Computed values

ZnAl2Se2S2 [Imma] / the Wannier-Mott model (on r2SCAN's masses and permittivity) (remark: by the Wannier-Mott model) / calculated exciton binding energy Eb accounted for in the optical band gap: 0.06 eV
K2NiF4-type Sr2VO4 / r2SCAN+DMFT at 600 K / percentage of magnetic-ion-derived states at the poorer edge of the DMFT gap Eg, reported as 0 if Eg is zero or set by a wide band: 0.00 %
LiLaNi [Pnma], double counting: fixed, bands: pbesol, kelvin: 600 / PBEsol+DMFT at 600 K with a fixed double counting, paramagnetic / Eg (DMFT, paramagnetic): 0.0 eV / DMFT mass renormalization: 1.07 / DMFT Sommerfeld coefficient Cel/T per formula unit: 5.1 mJ/(mol K²) / largest dynamically screened local magnetic moment along a single axis in the paramagnetic phase (DMFT): 0.02 μB / maximum instantaneous local moment along a single axis (DMFT): 0.97 μB
ZnSnF6 (zinc hexafluorostannate) [R-3] / r2SCAN+rVV10 / elastic shear modulus: 30 GPa / Young's modulus (Y): 71 GPa
SrZn(CO3)2 [R-3] / r2SCAN+rVV10 / elastic shear modulus: 33 GPa / Young's modulus (Y): 89 GPa
TaCo2B2 [I4/mmm] / r2SCAN+DMFT at 600 K with a fixed double counting, paramagnetic / Eg (DMFT, paramagnetic): 0.0 eV / DMFT mass renormalization: 1.18 / DMFT Sommerfeld coefficient Cel/T per formula unit: 6.1 mJ/(mol K²) / maximum instantaneous local moment along a single axis (DMFT): 1.39 μB / largest dynamically screened local magnetic moment along a single axis in the paramagnetic phase (DMFT): 0.07 μB
Al2O3 (aluminum(III) oxide) [Cmc21] / r²SCAN / net spin moment: 0.00 μB/atom
thortveitite-type indium digermanate(110) / r²SCAN / γ_surf: 0.97 J/m^2
rhombohedral C3S / r²SCAN / heat of formation: -3.25 eV per atom; vs experiment: formation enthalpy = -700.6 kcal/mol (hatrurite)
TcRu3 [P63/mmc] / r²SCAN / heat of formation: -0.07 eV per atom
ordered Mg0.25Hg0.25Zn0.5Te [I-42m] / HSE06 with spin-orbit coupling / Eg,dir − Eg (HSE06+SOC): 0.00 eV / Eg(HSE06) − Eg(HSE06+SOC): 0.30 eV
Bi3SbS6 [P21/m] / r2SCAN+rVV10 / volume: 24.9 A^3/atom